Task: estimate the ωB97X-D3(BJ) result for gaseous IrCp(CO)(NCMe)⁺ (doublet, rearranged, cation of: (acetonitrile)(carbonyl)(cyclopentadienyl)iridium).
Answer: Hirshfeld charge of the iridium atom 0.21 e and Hirshfeld atomic spin population of iridium 0.54